{"formula": "K2NpI6", "sg": "R-3", "xc": "r2SCAN+rVV10", "mn* parallel to the (001) plane [m_0]": 6.6}
{"formula": "RbTl2SmBr6", "sg": "R3", "xc": "r2SCAN+rVV10", "mn* parallel to the (001) plane [m_0]": 2.3, "effective mass of electrons along the crystallographic c axis [m_0]": 1.6}
{"formula": "Tl2ErF5", "sg": "Immm", "xc": "DFT (r2SCAN)", "effective mass of electrons along the crystallographic c axis [m_0]": 0.46, "electron effective mass along [010] [m_0]": 0.73, "electron effective mass along the a axis [m_0]": 0.89}
{"formula": "Fr2NbOCl5", "sg": "I4mm", "xc": "r2SCAN+rVV10", "mn* parallel to the (001) plane [m_0]": 1.5, "effective mass of electrons along the crystallographic c axis [m_0]": 11}
{"formula": "ordered CdTe0.5S0.5", "sg": "I-42d, No. 122", "xc": "r2SCAN+rVV10", "mn* parallel to the (001) plane [m_0]": 0.13, "effective mass of electrons along the crystallographic c axis [m_0]": 0.12}
{"formula": "K2VCl4", "sg": "I4/mmm", "xc": "r2SCAN+U+rVV10", "mn* parallel to the (001) plane [m_0]": 0.88}
{"formula": "V9Sb7O32", "sg": "P-1, No. 2", "xc": "r2SCAN+U", "electron effective mass along the a axis [m_0]": 3.2}
{"formula": "SnGe3Se4", "sg": "Pm", "xc": "r2SCAN+rVV10", "me* (9° from c*) [m_0]": 0.29, "electron effective mass in a direction tilted 9 degrees from the a axis [m_0]": 0.47, "electron effective mass along [010] [m_0]": 0.99}
{"formula": "C2H2BClF3N", "sg": "P-1, No. 2", "xc": "r2SCAN+rVV10", "electron effective mass in a direction tilted 7 degrees from the a axis [m_0]": 8.8, "electron effective mass at 8° from the c axis [m_0]": 26}
{"formula": "TiCs2F7", "sg": "C2/c, No. 15", "xc": "DFT (r2SCAN)", "electron effective mass along [010] [m_0]": 8.4, "electron effective mass at 3° from the c axis [m_0]": 28}
{"formula": "C12H16Br2CuN4O2", "sg": "P-1", "xc": "r2SCAN+rVV10", "effective mass of conduction electrons along a direction inclined 28° to the reciprocal lattice vector a* [m_0]": 27}
{"formula": "Au2MnI4", "sg": "I-42m, No. 121", "xc": "r2SCAN+U+rVV10", "mn* parallel to the (001) plane [m_0]": 0.22, "effective mass of electrons along the crystallographic c axis [m_0]": 0.29}
{"formula": "MnLa4OS6", "sg": "P6_3mc, No. 186", "xc": "DFT (r2SCAN)", "mn* parallel to the (001) plane [m_0]": 5.9, "effective mass of electrons along the crystallographic c axis [m_0]": 1.7}
{"formula": "RhMnGeO6", "sg": "P4_2nm, No. 102", "xc": "r2SCAN+U", "mn* parallel to the (001) plane [m_0]": 5.2, "effective mass of electrons along the crystallographic c axis [m_0]": 7.7}
{"formula": "UYRb2Se4", "sg": "P2/m, No. 10", "xc": "r2SCAN+rVV10", "electron effective mass along [010] [m_0]": 0.34, "electron effective mass in a direction tilted 6 degrees from the a axis [m_0]": 0.41, "me* (6° from c*) [m_0]": 0.71}
{"formula": "SrTaO2N (strontium tantalum oxynitride)", "sg": "Ama2, No. 40", "xc": "DFT (r2SCAN)", "effective mass of electrons along the crystallographic c axis [m_0]": 0.38, "electron effective mass along [010] [m_0]": 0.40, "electron effective mass along the a axis [m_0]": 1.3}